First-principles data

[HSE06-D3(BJ)//r2SCAN+rVV10 with a ωB97M-V cluster correction] a-SiO2 with 4.1 Si-CH3 groups/nm², etch step (*O)2Si(CH3)2 + HF(g) + H2O(g) → (*O)2SiF(CH3) + CH4(g) + H2O(g) (HF replacing CH3, with H2O as the proton's relay), fourfold-coordinated Si, initially 1.64/1.65 Å from its O neighbors and 1.84/1.85 Å from its C neighbors, 1.85 Å bond dissociates, 1.45 nm² simulation cell (remark: not checked against measurements; one patch of a glass that a learned potential made; one site of one small amorphous model): energy of co-adsorption of both molecules prior to reaction (exothermic negative) = -0.91 eV